{"compound": "orthorhombic Ca2PdAu", "space_group": "Amm2, #38", "method": "PET-OMAD-S (machine-learned potential)", "bulk modulus B0 [GPa]": 52}
{"compound": "orthorhombic Ga2In2As3Sb", "space_group": "Fmm2, #42", "method": "PBEsol", "bulk modulus B0 [GPa]": 57}
{"compound": "orthorhombic YInO3 (yttrium indate)", "space_group": "Pna2_1, #33", "method": "PBEsol", "bulk modulus B0 [GPa]": 149}
{"compound": "rhombohedral CdZn4S5", "space_group": "R3m, #160", "method": "PET-OMat-S (machine-learned potential)", "bulk modulus B0 [GPa]": 65}
{"compound": "cubic Al8AsN7", "space_group": "F-43m, #216", "method": "PET-OMat-S (machine-learned potential)", "bulk modulus B0 [GPa]": 160}
{"compound": "half-Heusler ScPtSb", "space_group": "F-43m", "method": "PBEsol", "bulk modulus B0 [GPa]": 126}
{"compound": "cubic KNaSrSn", "space_group": "F-43m, #216", "method": "PBEsol", "bulk modulus B0 [GPa]": 20}
{"compound": "orthorhombic ZrTiPt", "space_group": "Imma, #74", "method": "PET-OMAD-S (machine-learned potential)", "bulk modulus B0 [GPa]": 145}
{"compound": "trigonal InAlPAs", "space_group": "P3m1, #156", "method": "r2SCAN", "bulk modulus B0 [GPa]": 72}
{"compound": "monoclinic HfSn3S8", "space_group": "P2, #3", "method": "PET-OMAD-S (machine-learned potential)", "bulk modulus B0 [GPa]": 75}
{"compound": "tetragonal Cu2Co2PtNi", "space_group": "P4/mmm, #123", "method": "PBEsol", "bulk modulus B0 [GPa]": 211}
{"compound": "trigonal Sn3Pb2Si3", "space_group": "P3m1, #156", "method": "PET-OMat-S (machine-learned potential)", "bulk modulus B0 [GPa]": 42}
{"compound": "tetragonal Mg4RhCu", "space_group": "I422, #97", "method": "PET-OMat-S (machine-learned potential)", "bulk modulus B0 [GPa]": 61}
{"compound": "tetragonal SnGeTe", "space_group": "P4/nmm, #129", "method": "PBEsol", "bulk modulus B0 [GPa]": 45}
{"compound": "rhombohedral Cu3VS3Se", "space_group": "R3m, #160", "method": "PBEsol", "bulk modulus B0 [GPa]": 48}
{"compound": "RuRh4Al5", "space_group": "P4/mmm", "method": "SevenNet-0 (machine-learned potential)", "bulk modulus B0 [GPa]": 203}